trigonal RuPb$_{2}$I$_{6}$ [P-31m] was studied in r2SCAN meta-GGA, where its formation energy equals -0.5 eV per atom. orthorhombic MoNb$_{2}$K$_{2}$O$_{6}$ [Amm2] was studied in HSE06 hybrid DFT, where its calculated band gap equals 1.8 eV. alpha-AlF$_{3}$ [R-3c] was studied in r2SCAN meta-GGA, where its shear modulus equals 70 GPa and its Young's modulus equals 140 GPa. Within r2SCAN meta-GGA, monoclinic CuKCO$_{3}$ [C2/m] is found to have a shear modulus of 12 GPa and a Young's modulus of 32 GPa. Within HSE06 hybrid DFT, SrGe4O9 [P321] is found to have a formation energy of -2.0 eV per atom. Within r2SCAN meta-GGA, Hf3PtB4 [P-6m2] is found to have a formation energy of -1.0 eV per atom. A (0 0 1) slab of tetragonal ThLa$_{2}$ [I4/mmm] was studied in RPBE, where its adsorption energy of H by RPBE equals -0.56 eV, its adsorption energy of O by RPBE equals -2.57 eV and its adsorption energy of H less that of O by RPBE equals 2.01 eV. Within r²SCAN+rVV10, Bi2Te3-type In$_{2}$Te$_{3}$ is found to have a density of 6.57 g/cm³, an energy above competing phases of 50 meV/atom, a cohesive energy of 2.93 eV/atom and a states at Fermi level of 0.22 per eV per atom. As measured, In2Te3 (F-43m) has a cohesive energy of 2.72 eV per atom (heats of formation). As measured, In2Te3 (fcc, F-43m) has a density of 5.78 g/cm³.